First-principles data

With r²SCAN+rVV10, we obtain for a-Ga27Ge5Te47Se21 (at.%) (remark: a learned potential made the glass) a vibrational specific heat (harmonic, T = 500 K) of 0.248 J/(g K) and a vibrational specific heat (harmonic, T = 600 K) of 0.249 J/(g K).
Calculations on Fe73Ni14P13 metallic glass (at.%) with r²SCAN (remark: a learned potential made the glass) yield a vibrational specific heat (harmonic, T = 100 K) of 0.249 J/(g K), a vibrational specific heat (harmonic, T = 150 K) of 0.338 J/(g K), a vibrational specific heat (harmonic, T = 200 K) of 0.385 J/(g K), a vibrational specific heat (harmonic, T = 250 K) of 0.412 J/(g K), a vibrational specific heat (harmonic, T = 300 K) of 0.428 J/(g K) and a vibrational specific heat (harmonic, T = 400 K) of 0.445 J/(g K).
With r²SCAN+rVV10, we obtain for amorphous Hf76Al12Zr12 oxide (remark: a learned potential made the glass) a vibrational specific heat (harmonic, T = 100 K) of 0.122 J/(g K), a vibrational specific heat (harmonic, T = 150 K) of 0.185 J/(g K), a vibrational specific heat (harmonic, T = 200 K) of 0.236 J/(g K), a vibrational specific heat (harmonic, T = 250 K) of 0.274 J/(g K), a vibrational specific heat (harmonic, T = 300 K) of 0.302 J/(g K) and a vibrational specific heat (harmonic, T = 400 K) of 0.339 J/(g K).
Calculations on a-Si0.84Mg0.16O1.12N0.48 with r²SCAN+rVV10 (remark: a learned potential made the glass) yield a vibrational specific heat (harmonic, T = 500 K) of 0.981 J/(g K) and a vibrational specific heat (harmonic, T = 600 K) of 1.05 J/(g K).
Calculations on amorphous Si76B24 oxynitride with 5% N with r²SCAN+rVV10 (remark: a learned potential made the glass) yield a vibrational specific heat (harmonic, T = 500 K) of 1.01 J/(g K) and a vibrational specific heat (harmonic, T = 600 K) of 1.09 J/(g K).
With r²SCAN+rVV10, we obtain for a-(Ta2O5)0.508(SiO2)0.387(La2O3)0.105 (remark: a learned potential made the glass) a vibrational specific heat (harmonic, T = 500 K) of 0.399 J/(g K) and a vibrational specific heat (harmonic, T = 600 K) of 0.416 J/(g K).
With r²SCAN+rVV10, we obtain for amorphous Sn56In24Si12W8 oxide (remark: a learned potential made the glass) a vibrational specific heat (harmonic, T = 100 K) of 0.162 J/(g K), a vibrational specific heat (harmonic, T = 150 K) of 0.239 J/(g K), a vibrational specific heat (harmonic, T = 200 K) of 0.298 J/(g K), a vibrational specific heat (harmonic, T = 250 K) of 0.344 J/(g K), a vibrational specific heat (harmonic, T = 300 K) of 0.378 J/(g K) and a vibrational specific heat (harmonic, T = 400 K) of 0.424 J/(g K).
Calculations on a-Ge13Si20Sb25Se42 (at.%) with r²SCAN+rVV10 (remark: a learned potential made the glass) yield a vibrational specific heat (harmonic, T = 100 K) of 0.203 J/(g K), a vibrational specific heat (harmonic, T = 150 K) of 0.245 J/(g K), a vibrational specific heat (harmonic, T = 200 K) of 0.269 J/(g K), a vibrational specific heat (harmonic, T = 250 K) of 0.284 J/(g K), a vibrational specific heat (harmonic, T = 300 K) of 0.292 J/(g K) and a vibrational specific heat (harmonic, T = 400 K) of 0.302 J/(g K).
With r²SCAN, we obtain for amorphous Ta50N28B22 (remark: a learned potential made the glass) a vibrational specific heat (harmonic, T = 500 K) of 0.231 J/(g K) and a vibrational specific heat (harmonic, T = 600 K) of 0.239 J/(g K).
Calculations on amorphous Ga65Al29Sn6 oxide with r²SCAN+rVV10 (remark: a learned potential made the glass) yield a vibrational specific heat (harmonic, T = 500 K) of 0.647 J/(g K) and a vibrational specific heat (harmonic, T = 600 K) of 0.674 J/(g K).
With r²SCAN+rVV10, we obtain for a-(SiO2)0.597(CaO)0.298(La2O3)0.105 (remark: a learned potential made the glass) a vibrational specific heat (harmonic, T = 500 K) of 0.702 J/(g K) and a vibrational specific heat (harmonic, T = 600 K) of 0.736 J/(g K).
Calculations on amorphous Si65Sr35 oxide with r²SCAN+rVV10 (remark: a learned potential made the glass) yield a vibrational specific heat (harmonic, T = 500 K) of 0.723 J/(g K) and a vibrational specific heat (harmonic, T = 600 K) of 0.761 J/(g K).
Calculations on a-(SiO2)0.66(ZrO2)0.23(ZnO)0.11 with r²SCAN+rVV10 (remark: a learned potential made the glass) yield a vibrational specific heat (harmonic, T = 500 K) of 0.765 J/(g K) and a vibrational specific heat (harmonic, T = 600 K) of 0.808 J/(g K).
With r²SCAN, we obtain for W78Ca22 metallic glass (at.%) (remark: a learned potential made the glass; the alloy has partly unmixed) a vibrational specific heat (harmonic, T = 500 K) of 0.162 J/(g K) and a vibrational specific heat (harmonic, T = 600 K) of 0.162 J/(g K).
With r²SCAN+rVV10, we obtain for a-(Ga2O3)0.46(ZnO)0.467(MgO)0.073 (remark: a learned potential made the glass) a vibrational specific heat (harmonic, T = 500 K) of 0.591 J/(g K) and a vibrational specific heat (harmonic, T = 600 K) of 0.611 J/(g K).
With r²SCAN+rVV10, we obtain for amorphous Al77Si23 oxynitride with 50% N (remark: a learned potential made the glass) a vibrational specific heat (harmonic, T = 500 K) of 0.997 J/(g K) and a vibrational specific heat (harmonic, T = 600 K) of 1.06 J/(g K).
With r²SCAN+rVV10, we obtain for a-(PbO)0.224(Al2O3)0.088(La2O3)0.088(TeO2)0.6 (remark: a learned potential made the glass) a vibrational specific heat (harmonic, T = 500 K) of 0.385 J/(g K) and a vibrational specific heat (harmonic, T = 600 K) of 0.396 J/(g K).
With r²SCAN+rVV10, we obtain for a-(La2O3)0.333(TiO2)0.667 (remark: a learned potential made the glass) a vibrational specific heat (harmonic, T = 500 K) of 0.510 J/(g K) and a vibrational specific heat (harmonic, T = 600 K) of 0.525 J/(g K).
With r²SCAN+rVV10, we obtain for a-Si0.66Zr0.19La0.15O1.15N0.52 (remark: a learned potential made the glass) a vibrational specific heat (harmonic, T = 500 K) of 0.663 J/(g K) and a vibrational specific heat (harmonic, T = 600 K) of 0.700 J/(g K).
Calculations on a-(HfO2)0.682(Al2O3)0.091(ZrO2)0.182(Ta2O5)0.045 with r²SCAN+rVV10 (remark: a learned potential made the glass) yield a vibrational specific heat (harmonic, T = 100 K) of 0.127 J/(g K), a vibrational specific heat (harmonic, T = 150 K) of 0.194 J/(g K), a vibrational specific heat (harmonic, T = 200 K) of 0.247 J/(g K), a vibrational specific heat (harmonic, T = 250 K) of 0.288 J/(g K), a vibrational specific heat (harmonic, T = 300 K) of 0.318 J/(g K) and a vibrational specific heat (harmonic, T = 400 K) of 0.357 J/(g K).
Calculations on Fe72Ti9B19 metallic glass (at.%) with r²SCAN (remark: a learned potential made the glass) yield a vibrational specific heat (harmonic, T = 500 K) of 0.504 J/(g K) and a vibrational specific heat (harmonic, T = 600 K) of 0.513 J/(g K).
Calculations on amorphous Fe79P21 with r²SCAN (remark: a learned potential made the glass) yield a vibrational specific heat (harmonic, T = 500 K) of 0.475 J/(g K) and a vibrational specific heat (harmonic, T = 600 K) of 0.480 J/(g K).
With r²SCAN+rVV10, we obtain for amorphous As39Te33Se28 (remark: a learned potential made the glass) a vibrational specific heat (harmonic, T = 100 K) of 0.200 J/(g K), a vibrational specific heat (harmonic, T = 150 K) of 0.231 J/(g K), a vibrational specific heat (harmonic, T = 200 K) of 0.245 J/(g K), a vibrational specific heat (harmonic, T = 250 K) of 0.252 J/(g K), a vibrational specific heat (harmonic, T = 300 K) of 0.257 J/(g K) and a vibrational specific heat (harmonic, T = 400 K) of 0.261 J/(g K).
With r²SCAN+rVV10, we obtain for a-(SiO2)0.817(Al2O3)0.183 (remark: a learned potential made the glass; the cells have voids) a vibrational specific heat (harmonic, T = 100 K) of 0.263 J/(g K), a vibrational specific heat (harmonic, T = 150 K) of 0.419 J/(g K), a vibrational specific heat (harmonic, T = 200 K) of 0.550 J/(g K), a vibrational specific heat (harmonic, T = 250 K) of 0.660 J/(g K), a vibrational specific heat (harmonic, T = 300 K) of 0.752 J/(g K) and a vibrational specific heat (harmonic, T = 400 K) of 0.890 J/(g K).
Calculations on a-(ZrO2)0.758(Nb2O5)0.242 with r²SCAN+rVV10 (remark: a learned potential made the glass) yield a vibrational specific heat (harmonic, T = 100 K) of 0.182 J/(g K), a vibrational specific heat (harmonic, T = 150 K) of 0.286 J/(g K), a vibrational specific heat (harmonic, T = 200 K) of 0.366 J/(g K), a vibrational specific heat (harmonic, T = 250 K) of 0.426 J/(g K), a vibrational specific heat (harmonic, T = 300 K) of 0.469 J/(g K) and a vibrational specific heat (harmonic, T = 400 K) of 0.525 J/(g K).
With r²SCAN+rVV10, we obtain for a-(HfO2)0.48(BaO)0.4(TiO2)0.12 (remark: a learned potential made the glass) a vibrational specific heat (harmonic, T = 500 K) of 0.344 J/(g K) and a vibrational specific heat (harmonic, T = 600 K) of 0.354 J/(g K).
With r²SCAN+rVV10, we obtain for a-(SiO2)0.65(Al2O3)0.187(B2O3)0.062(BaO)0.1 (remark: a learned potential made the glass) a vibrational specific heat (harmonic, T = 100 K) of 0.250 J/(g K), a vibrational specific heat (harmonic, T = 150 K) of 0.382 J/(g K), a vibrational specific heat (harmonic, T = 200 K) of 0.494 J/(g K), a vibrational specific heat (harmonic, T = 250 K) of 0.588 J/(g K), a vibrational specific heat (harmonic, T = 300 K) of 0.666 J/(g K) and a vibrational specific heat (harmonic, T = 400 K) of 0.784 J/(g K).
With r²SCAN+rVV10, we obtain for a-As26Se41S33 (at.%) (remark: a learned potential made the glass) a vibrational specific heat (harmonic, T = 500 K) of 0.388 J/(g K) and a vibrational specific heat (harmonic, T = 600 K) of 0.391 J/(g K).
With r²SCAN+rVV10, we obtain for amorphous Al37Si33B30 oxynitride with 24% N (remark: a learned potential made the glass) a vibrational specific heat (harmonic, T = 500 K) of 1.05 J/(g K) and a vibrational specific heat (harmonic, T = 600 K) of 1.12 J/(g K).
Calculations on amorphous Zr43Ta34Hf23 oxide with r²SCAN+rVV10 (remark: a learned potential made the glass) yield a vibrational specific heat (harmonic, T = 500 K) of 0.397 J/(g K) and a vibrational specific heat (harmonic, T = 600 K) of 0.411 J/(g K).
Calculations on amorphous Co55Fe22B15Ga8 with r²SCAN (remark: a learned potential made the glass) yield a vibrational specific heat (harmonic, T = 500 K) of 0.458 J/(g K) and a vibrational specific heat (harmonic, T = 600 K) of 0.464 J/(g K).
With r²SCAN+rVV10, we obtain for a-Ge49Te51 (at.%) (remark: a learned potential made the glass) a vibrational specific heat (harmonic, T = 500 K) of 0.245 J/(g K) and a vibrational specific heat (harmonic, T = 600 K) of 0.246 J/(g K).